rev-vdW-DF2 run on O3 adsorbed on the (211) face of iridium with an existing adlayer of 1.6 acac/nm², 1.82 nm² cell, acac: acetylacetonate (remark: includes a transfer of charge that depends on the cell, and is probably overstated; an adsorbed state may be short-lived; only a state on top of the layer, and a chemisorbed one may have been missed; it may split as it lands; the layer has a lower arrangement that the search missed; the search may have missed a lower arrangement of the layer) finished: net charge of the adsorbed species by Bader analysis = -0.49 e, work function shift upon adsorption = 0.60 eV, highest harmonic vibrational frequency of the adsorbate = 1033 1/cm
rev-vdW-DF2 run on CN adsorbed on Al/Co-terminated CoAl(110) precovered with 14.3 Al per nm², 0.91 nm² cell finished: net charge of the adsorbed species by Bader analysis = -1.09 e, work function shift upon adsorption = 0.44 eV, highest harmonic vibrational frequency of the adsorbate = 1945 1/cm
rev-vdW-DF2 run on CH2C(O)O on Rh(100) finished: net charge of the adsorbed species by Bader analysis = -0.77 e, work function change upon adsorption at one adsorbate per 1.16 nm² = -0.06 eV, highest harmonic vibrational frequency of the adsorbate = 3097 1/cm
rev-vdW-DF2 run on HI adsorbed on Mo(110) with a precoverage of 2.9 (CH3)3CN nm⁻², 1.75 nm² of surface per periodic cell finished: net charge of the adsorbed species by Bader analysis = -0.24 e, work function shift upon adsorption = -0.05 eV, highest harmonic vibrational frequency of the adsorbate = 1212 1/cm
r2SCAN+rVV10 run on SiHMe3 adsorbed on hydroxylated bixbyite In2O3(111), with 3.4 bridging OH per nm², intact molecule, surface coverage 0.56 nm^-2 (remark: at best metastable, as a reacted form is lower in r2SCAN+rVV10) finished: net charge of the adsorbed species by Bader partitioning = -0.01 e, shift in the local vacuum level above the surface upon adsorption = -0.10 eV
rev-vdW-DF2 run on SiH3SiH2 adsorbed on Si-terminated TaSi2(10-12) precovered with 7.9 CH3O per nm², 1.53 nm² cell (remark: the surface itself rearranges; an adsorbed state may be short-lived; the layer has a lower arrangement that the search missed; the search may have missed a lower arrangement of the layer; may include a further rebuilding of the surface) finished: net charge of the adsorbed species by Bader analysis = -0.64 e, work function shift upon adsorption = 0.06 eV, highest harmonic vibrational frequency of the adsorbate = 2151 1/cm
r2SCAN+rVV10 run on C2H4 on a free-standing WS2 monolayer, intact molecule, surface coverage 0.72 nm^-2 finished: net charge of the adsorbed species by Bader partitioning = 0.01 e, shift in the local vacuum level above the surface upon adsorption = -0.04 eV
r2SCAN+rVV10 run on iPrOH adsorbed on Si(111), with one Cl on each top Si atom, coverage 0.87 per nm², intact finished: net charge of the adsorbed species by Bader partitioning = 0.00 e, shift in the local vacuum level above the surface upon adsorption = 0.18 eV
r2SCAN+rVV10 run on SiH2(NHtBu)2 adsorbed on bare Cu2O(111), coverage 0.81 per nm², intact (remark: at best metastable, as a reacted form is lower in r2SCAN+rVV10) finished: net charge of the adsorbed species by Bader partitioning = 0.10 e, shift in the local vacuum level above the surface upon adsorption = -1.03 eV
r2SCAN+rVV10 run on RuCp2 adsorbed on fluorinated anatase TiO2(001), with 4.7 terminal F per nm², intact molecule, surface coverage 0.78 nm^-2 (remark: the real surface's reconstruction is left out) finished: net charge of the adsorbed species by Bader partitioning = 0.19 e, shift in the local vacuum level above the surface upon adsorption = -1.29 eV
rev-vdW-DF2 run on CHNH/Ni2Al3(10-11) (Al-terminated) finished: net charge of the adsorbed species by Bader analysis = -2.23 e, work function change upon adsorption at one adsorbate per 1.21 nm² = -0.24 eV, highest harmonic vibrational frequency of the adsorbate = 3358 1/cm
r2SCAN+rVV10 run on HNMe2 adsorbed on bare amorphous Al2O3, intact molecule, surface coverage 0.90 nm^-2 (remark: one small patch, and a learned potential made the glass) finished: net charge of the adsorbed species by Bader partitioning = 0.02 e, shift in the local vacuum level above the surface upon adsorption = -1.35 eV
rev-vdW-DF2 run on Si2H6 adsorbed on Co/Si-terminated CoSi(100) precovered with 1.9 (EtCp) per nm², 1.56 nm² of surface per periodic cell (remark: it may split as it lands) finished: net charge of the adsorbed species by Bader analysis = -0.15 e, work function shift upon adsorption = 0.22 eV, highest harmonic vibrational frequency of the adsorbate = 2083 1/cm
r2SCAN+rVV10 run on SiH2I2 adsorbed on bare AlN(10-10), coverage 1.08 per nm², intact (remark: at best metastable, as a reacted form is lower in r2SCAN+rVV10) finished: net charge of the adsorbed species by Bader partitioning = -0.06 e, shift in the local vacuum level above the surface upon adsorption = 0.21 eV
rev-vdW-DF2 run on adsorbed atomic H on Si-terminated NiSi2(111) precovered with PF3 at 1.7 × 10¹⁴ cm⁻², 1.15 nm² of surface per periodic cell (remark: an adsorbed state may be short-lived) finished: net charge of the adsorbed species by Bader analysis = -0.61 e, work function shift upon adsorption = 0.03 eV, highest harmonic vibrational frequency of the adsorbate = 2013 1/cm
rev-vdW-DF2 run on Ni(tmeda)Cl2 adsorbed on Ni/Si-terminated NiSi(111) precovered with 3.9 I per nm², 1.54 nm² cell, tmeda: tetramethylethylenediamine finished: net charge of the adsorbed species by Bader analysis = -0.56 e, work function shift upon adsorption = -1.27 eV, highest harmonic vibrational frequency of the adsorbate = 3053 1/cm